First-principles data

Crystal	Symmetry	Functional	Result
triclinic C9H7N3OS	P-1	r²SCAN+rVV10	Bader partial charge averaged over C sites 0.39 e; Bader partial charge averaged over H sites 0.20 e; Bader partial charge averaged over O sites -1.25 e; Bader partial charge averaged over N sites -1.32 e; Bader partial charge averaged over S sites 0.30 e
orthorhombic CsReCl4	Ama2	r²SCAN+rVV10	Bader partial charge averaged over Cs sites 0.88 e; Bader partial charge averaged over Re sites 1.35 e; Bader partial charge averaged over Cl sites -0.56 e
orthorhombic BiFeSe	Pbca	DFT-r2SCAN	Bader partial charge averaged over Bi sites 0.17 e; Bader partial charge averaged over Fe sites 0.62 e; Bader partial charge averaged over Se sites -0.79 e
monoclinic Cs2NiVS4	C2/c	r²SCAN+rVV10	Bader partial charge averaged over Cs sites 0.83 e; Bader partial charge averaged over Ni sites 0.55 e; Bader partial charge averaged over V sites 1.54 e; Bader partial charge averaged over S sites -0.94 e
Pd3SnSb2	P21/m	DFT-r2SCAN	Bader partial charge averaged over Pd sites -0.45 e; Bader partial charge averaged over Sn sites 0.59 e; Bader partial charge averaged over Sb sites 0.38 e
monoclinic Mn2RhAu6	C2/m	DFT-r2SCAN	Bader partial charge averaged over Mn sites 1.04 e; Bader partial charge averaged over Rh sites -0.22 e; Bader partial charge averaged over Au sites -0.31 e
tetragonal NaCa2EuF8	I4/mmm	DFT-r2SCAN	Bader partial charge averaged over Na sites 0.91 e; Bader partial charge averaged over Ca sites 1.70 e; Bader partial charge averaged over Eu sites 2.30 e; Bader partial charge averaged over F sites -0.83 e
tetragonal VNi15Cu4	P4/mmm	DFT-r2SCAN	Bader partial charge averaged over V sites 1.17 e; Bader partial charge averaged over Ni sites -0.09 e; Bader partial charge averaged over Cu sites 0.04 e
tetragonal HfGeO4 (hafnium germanate)	I41/amd	DFT-r2SCAN	Bader partial charge averaged over Hf sites 2.81 e; Bader partial charge averaged over Ge sites 2.48 e; Bader partial charge averaged over O sites -1.32 e
monoclinic Sr2PtInO6	P21/c	DFT-r2SCAN	Bader partial charge averaged over Sr sites 1.63 e; Bader partial charge averaged over Pt sites 1.80 e; Bader partial charge averaged over In sites 1.99 e; Bader partial charge averaged over O sites -1.17 e
monoclinic CsRbZrTe3	C2/c	r²SCAN+rVV10	Bader partial charge averaged over Cs sites 0.79 e; Bader partial charge averaged over Rb sites 0.78 e; Bader partial charge averaged over Zr sites 1.78 e; Bader partial charge averaged over Te sites -1.12 e
tetragonal Mg5RhPt4	P4/mmm	DFT-r2SCAN	Bader partial charge averaged over Mg sites 1.62 e; Bader partial charge averaged over Rh sites -1.56 e; Bader partial charge averaged over Pt sites -1.63 e
triclinic Tb6IrBr10	P-1	r²SCAN+rVV10	Bader partial charge averaged over Tb sites 1.73 e; Bader partial charge averaged over Ir sites -2.95 e; Bader partial charge averaged over Br sites -0.74 e
monoclinic L-histidine (C6H9N3O2)	-	r²SCAN+rVV10	Bader partial charge averaged over C sites 0.66 e; Bader partial charge averaged over H sites 0.27 e; Bader partial charge averaged over O sites -1.29 e; Bader partial charge averaged over N sites -1.28 e
MnPd2Cu5	Pbam	DFT-r2SCAN	Bader partial charge averaged over Mn sites 0.83 e; Bader partial charge averaged over Pd sites -0.52 e; Bader partial charge averaged over Cu sites 0.04 e
rhombohedral La12ScCo7	R-3	DFT-r2SCAN	Bader partial charge averaged over La sites 0.72 e; Bader partial charge averaged over Sc sites 1.29 e; Bader partial charge averaged over Co sites -1.42 e
alpha-strontium dibromide	-	r²SCAN+rVV10	Bader partial charge averaged over Sr sites 1.61 e; Bader partial charge averaged over Br sites -0.80 e
tetragonal YIr4Sn6	I-42m	DFT-r2SCAN	Bader partial charge averaged over Y sites 1.80 e; Bader partial charge averaged over Ir sites -1.26 e; Bader partial charge averaged over Sn sites 0.54 e
KSrTaS4	P21/m	r²SCAN+rVV10	Bader partial charge averaged over K sites 0.85 e; Bader partial charge averaged over Sr sites 1.56 e; Bader partial charge averaged over Ta sites 2.04 e; Bader partial charge averaged over S sites -1.11 e
rhombohedral Eu3SnI8	R-3m	r²SCAN+rVV10	Bader partial charge averaged over Eu sites 1.46 e; Bader partial charge averaged over Sn sites 0.98 e; Bader partial charge averaged over I sites -0.67 e
orthorhombic Y4Ni3Pt	Pmm2	DFT-r2SCAN	Bader partial charge averaged over Y sites 1.56 e; Bader partial charge averaged over Ni sites -1.42 e; Bader partial charge averaged over Pt sites -1.99 e
orthorhombic TiFe2Co3	Cmmm	DFT-r2SCAN	Bader partial charge averaged over Ti sites 1.35 e; Bader partial charge averaged over Fe sites 0.22 e; Bader partial charge averaged over Co sites -0.60 e
monoclinic Fe2Pd3Pt2	C2/m	DFT-r2SCAN	Bader partial charge averaged over Fe sites 0.89 e; Bader partial charge averaged over Pd sites -0.17 e; Bader partial charge averaged over Pt sites -0.64 e
BaPdUO6	P-31c	DFT-r2SCAN	Bader partial charge averaged over Ba sites 1.70 e; Bader partial charge averaged over Pd sites 1.48 e; Bader partial charge averaged over U sites 2.95 e; Bader partial charge averaged over O sites -1.02 e
Y5Ir4Cu	P4/mmm	DFT-r2SCAN	Bader partial charge averaged over Y sites 1.67 e; Bader partial charge averaged over Ir sites -1.78 e; Bader partial charge averaged over Cu sites -1.22 e
tetragonal YRh2Sn	I4/mmm	DFT-r2SCAN	Bader partial charge averaged over Y sites 1.64 e; Bader partial charge averaged over Rh sites -0.94 e; Bader partial charge averaged over Sn sites 0.24 e
monoclinic Mg5Ir4Sn	C2/m	DFT-r2SCAN	Bader partial charge averaged over Mg sites 1.59 e; Bader partial charge averaged over Ir sites -2.08 e; Bader partial charge averaged over Sn sites 0.36 e
monoclinic Li4YOsO6	C2	DFT-r2SCAN	Bader partial charge averaged over Li sites 0.90 e; Bader partial charge averaged over Y sites 2.18 e; Bader partial charge averaged over Os sites 2.21 e; Bader partial charge averaged over O sites -1.33 e
Zn3(PO4)2	P21/c	DFT-r2SCAN	Bader partial charge averaged over Zn sites 1.43 e; Bader partial charge averaged over P sites 3.87 e; Bader partial charge averaged over O sites -1.51 e
tetragonal ordered Sr0.5Ca0.5RuGe	P4mm	DFT-r2SCAN	Bader partial charge averaged over Sr sites 1.31 e; Bader partial charge averaged over Ca sites 1.33 e; Bader partial charge averaged over Ru sites -0.67 e; Bader partial charge averaged over Ge sites -0.65 e
rhombohedral Pd4GeSe8	R-3m	DFT-r2SCAN	Bader partial charge averaged over Pd sites 0.31 e; Bader partial charge averaged over Ge sites 0.77 e; Bader partial charge averaged over Se sites -0.25 e
tetragonal VPd5Au4	P4/mmm	DFT-r2SCAN	Bader partial charge averaged over V sites 1.11 e; Bader partial charge averaged over Pd sites -0.15 e; Bader partial charge averaged over Au sites -0.09 e